Crystal  Space group  System  Method  Remark  Result
Cu₂MnPt  I4/mmm  +4.5% uniaxial strain along [110]  GGA-PBEsol  without LO-TO splitting  highest Γ-point phonon frequency 244 cm⁻¹
O₃ScV  R3c  -  GGA-PBEsol  -  incompressibility 208 GPa